Calculated properties

orthorhombic Mg-Sc-Cu-Ag compound MgScCu2Ag2 (Imm2) / r²SCAN / density of states within about 0.4 eV of the Fermi level 0.493 states/eV per atom / highest zone-centre vibration of the computed cell 276.1 cm⁻¹ / energy of mixing from MgScCu4 and MgScAg4 in the F-43m structure 40.29 meV/atom
orthorhombic Sc-Ni-Pd-Zn compound Sc6NiPd2Zn3 (Cmmm) / HSE / density of states within about 0.4 eV of the Fermi level 0.506 states/eV per atom / energy of mixing from Sc2NiZn and Sc2PdZn in the P4/mmm structure 6.219 meV/atom
hexagonal hafnium vanadium nitride (HfV2N3) (P-6m2) / HSE / density of states within about 0.4 eV of the Fermi level 0.246 states/eV per atom
trigonal Ti4S2Se5Te (P3m1) / r²SCAN / density of states within about 0.4 eV of the Fermi level 0.353 states/eV per atom
Ni3Sn (P63/mmc) / r²SCAN / density of states within about 0.4 eV of the Fermi level 0.788 states/eV per atom
orthorhombic CuTi2SbP2 (Pmm2) / SG4 / density of states within about 0.4 eV of the Fermi level 0.699 states/eV per atom / energy of mixing from CuTi2Sb3 and CuTi2P3 in the P-4m2 structure 82.29 meV/atom
tetragonal Sc-Ta-Ga compound ScTaGa (P4/nmm) / HSE / density of states within about 0.4 eV of the Fermi level 0.409 states/eV per atom
orthorhombic sodium lithium sulfide (NaLi2S9) (Imm2) / r²SCAN / density of states within about 0.4 eV of the Fermi level 0.171 states/eV per atom / highest zone-centre vibration of the computed cell 567.4 cm⁻¹
tetragonal Sc-Zn-In compound Sc2ZnIn (P4/mmm) / rev-vdW-DF2 / density of states within about 0.4 eV of the Fermi level 0.711 states/eV per atom
orthorhombic Co-Ti compound Co5Ti (Amm2) / DFT-LDA / density of states within about 0.4 eV of the Fermi level 1.391 states/eV per atom / spin polarisation near the Fermi level -25.69 % / largest spin moment on one atom 1.161 μB
orthorhombic silver indium antimonide (AgInSb) (Ima2) / r²SCAN-L (remark: doubtful: the k-mesh, or the interpolation on it, may be too coarse) / density of states within about 0.4 eV of the Fermi level 0.421 states/eV per atom
Lu2SbTe (C2/m) / HISS / density of states within about 0.4 eV of the Fermi level 0.327 states/eV per atom
orthorhombic Ti-Cu compound Ti2Cu (Fmmm) / r²SCAN / density of states within about 0.4 eV of the Fermi level 0.642 states/eV per atom / highest zone-centre vibration of the computed cell 298.2 cm⁻¹
orthorhombic Mn-Os-Al compound MnOs2Al3 (Cmmm), same cell size and shape as MnFe2Al3 / HISS / density of states within about 0.4 eV of the Fermi level 0.269 states/eV per atom / largest spin moment on one atom 3.886 μB
cubic W-Al compound WAl (Pm-3m) / optB88-vdW / density of states within about 0.4 eV of the Fermi level 1.094 states/eV per atom
monoclinic yttrium silver fluoride (Y2AgF8) (C2/m), same cell size and shape as La2AgF8 / mBEEF / density of states within about 0.4 eV of the Fermi level 0.226 states/eV per atom